Calculations on hexagonal Cu4SeTe3 [No. 187] with DFT-PBE yield a DOS within ~0.2 eV of E_F of 0.418 states/eV per atom.
With DFT-PBE, we obtain for orthorhombic LaO3V (AFM stacking of FM (110) layers) (remark: doubtful) a DOS within ~0.4 eV of E_F of 0.613 states/eV per atom.
Calculations on orthorhombic AsMg3P [No. 25] with r2SCAN+D3(BJ) yield a ΔH_f of -0.7 eV per atom.
Calculations on ZnAl2P2I2 [C2] (+2% biaxial strain in the (001) plane, other dimensions held) with DFT-PBE yield a calculated lowest direct band-gap energy E_dir of 1.504 eV.
With DFT (LDA), we obtain for trigonal IrRu4 [No. 164] a DOS within ~0.2 eV of E_F of 0.831 states/eV per atom.
With MACE-MPA-0 (machine-learned potential), we obtain for rhombohedral CoFe2Mn [No. 166] (+1% [11-20] uniaxial strain) a strain energy E_s of 0.153 meV/atom and a longitudinal stress in uniaxial tension (+) or compression (−) of 0.468 GPa.
With DFT-PBEsol, we obtain for monoclinic MoNbPt4W6 [No. 6] ((010) plane strained biaxially by +2%) a maximum distance from Pt to its first-shell neighbors of 3.105 Å and a (010) out-of-plane strain of -1.537 %.
Calculations on hexagonal S2Zr [No. 194] with DFT-r2SCAN (remark: doubtful: it includes the strain energy of another functional's geometry) yield a relative total energy (Fm-3m phase taken as zero) of -65.31 meV/atom.
With PET-OMat-S (machine-learned potential), we obtain for TiMoVN3 [Imm2] a lowest optical phonon frequency at Γ (imaginary shown as negative) of -196.4 cm^-1.
Calculations on LuPdIn [P-62m] (-2% biaxial strain in the (0001) plane) with DFT-PBEsol (remark: doubtful) yield a strain energy E_s of 7.259 meV/atom.
With DFT-PBEsol, we obtain for HgZnS2 [P3m1] (-1% biaxial strain in the (10-10) plane) a calculated band gap E_g of 0.4 eV.
Calculations on MgS [Fm-3m] (on the lattice of MgSe) with DFT-PBEsol yield a ν_VRH of 0.174, an isotropic aggregate V_P of 6.021 km/s, a transverse wave speed c_T in a polycrystalline solid of 3.782 km/s and a Debye temperature from elastic constants of 454.9 K.
Calculations on alpha-CdO4S with HSE06@PBE yield a calculated lowest direct band-gap energy E_dir of 5.096 eV.
With DFT-PBEsol, we obtain for cubic GaInSb2 [No. 216] an energy relative to the P-4m2 ordering of 5.755 meV/atom.
Calculations on orthorhombic BrNZr [No. 65] (pressure: 6 GPa) with DFT-PBE yield a DOS within ~0.2 eV of E_F of 0.252 states/eV per atom.
With PET-OMat-S (machine-learned potential), we obtain for trigonal CNTaZr [No. 156] a G_VRH of 111.1 GPa, a Young's modulus (Voigt–Reuss–Hill average) of 288.5 GPa, a C11 of 414.1 GPa, a C12 of 144.3 GPa, a C13 of 112.7 GPa and a C33 of 593.0 GPa.
With DFT-PBEsol, we obtain for marcasite-type FeSe2 [No. 58] (+2.4% [010] uniaxial strain) (remark: doubtful) a strain energy E_s of 8.383 meV/atom and a longitudinal stress in uniaxial tension (+) or compression (−) of 6.986 GPa.
Calculations on cubic Cl6CsRbTl2 [No. 216] with DFT-PBEsol yield a ΔH_f of -1.3 eV per atom.
With revPBE, we obtain for rhombohedral Al2LaO6Sc [No. 155] (remark: doubtful: it includes the strain energy of another functional's geometry) a ΔH_f of -3.0 eV per atom.
Calculations on CoI2 [C2/m] with DFT-r2SCAN yield a largest atomic spin magnetic moment of 2.447 Bohr magnetons.
Calculations on a sheet of InSbTe3 (isotropic in-plane strain of +3.2%) with DFT-PBEsol yield a mean NN distance of 2.980 Å, a thickness t measured between outermost atomic centres of 6.806 Å, a distance from tellurium to the closest atom in its first coordination shell of 2.887 Å and a maximum distance from Te to its first-shell neighbors of 3.157 Å.
Calculations on CsYV2O7 [Pmc21] with PBE+U yield a largest atomic spin magnetic moment of 0.000 Bohr magnetons.
With revTPSS, we obtain for rhombohedral FeNi [No. 166] a DOS within ~0.2 eV of E_F of 0.844 states/eV per atom, a ⟨v_F⟩ of 3.653 10⁵ m/s, an electron spin polarization in an energy window around E_F of -61.22 % and a largest atomic spin magnetic moment of 2.536 Bohr magnetons. Experiment gives Fe0.5Ni0.5 (alloy, Fm-3m) an ordered moment of 2.54 μB (single crystal, for Fe, 300 K, disordered, neutron scattering).
With WC, we obtain for orthorhombic NbO6Pb2Sc [No. 38] (remark: doubtful: it includes the strain energy of another functional's geometry) a ΔH_f of -2.4 eV per atom.
With PET-OMAD-S (machine-learned potential), we obtain for MgPbSSe [P3m1] a ΔH_f of -0.8 eV per atom.
With rev-vdW-DF2, we obtain for trigonal Mo4SSe7 [No. 156] ((0001) plane strained biaxially by +1%) a directionally averaged hole effective mass (harmonic mean) of 1.086 m₀, a strain energy E_s of 2.518 meV/atom and an average in-plane stress (σ_xx + σ_yy)/2 (tensile > 0) of 2.121 GPa.
Calculations on CuF [I4/mmm] with LAK (remark: doubtful: it includes the strain energy of another functional's geometry) yield a ΔH_f of -1.3 eV per atom.
Calculations on antifluorite Li2Se [Fm-3m] (+1% biaxial strain in the (110) plane) with DFT-PBE yield a D_calc of 2.805 g/cm3, a mean NN distance of 2.604 Å, a distance from selenium to the closest atom in its first coordination shell of 2.604 Å, a maximum distance from Se to its first-shell neighbors of 2.623 Å and a (110) out-of-plane strain of -0.449 %. When unstrained Li2Se (fluorite, Fm-3m) is measured, the density is 2.83 g/cm³ (X-ray).
Calculations on trigonal AsIn3P2 [No. 156] with GFN1-xTB (tight binding) yield a B_0 of 62 GPa.
With PBE+U, we obtain for LiCrMo2O8 [P-1] a length of lattice vector a of 6.802 Å, a cell parameter along the b axis of 7.161 Å and a cell length c of 7.577 Å.
Calculations on WVP2I2 [P-6m2] with rev-vdW-DF2 yield a D_calc of 6.962 g/cm3, a mean NN distance of 2.590 Å, a length of lattice vector a of 3.491 Å, a cell length c of 12.44 Å and a mean distance between the vanadium site and the 6 closest atoms of 2.335 Å.
With BLYP, we obtain for rhombohedral AlBi2FeSe6 [No. 146] a net magnetization of 0.5 μB per atom.